| Compound | Space group | Case | Theory | Result |
|---|---|---|---|---|
| wolframite-type ScTaO4 | P2/c | [010] axis strained uniaxially by -2.4% | vdW-DF-C09 | directional harmonic mean hole mass ⟨1/m_h*⟩⁻¹ 2.646 m_e |
| PbSnS2 | Amm2 | (001) in-plane biaxial strain of -0.5% | rVV10 | directional harmonic mean hole mass ⟨1/m_h*⟩⁻¹ 0.224 m_e; elastic strain energy 0.493 meV/atom; mean in-plane normal stress in the tension-positive convention -0.611 GPa |